DFT results

r2SCAN+rVV10 predicts that AgZn2AlS4 in I-42m has a net spin moment of 0.00 μB per atom.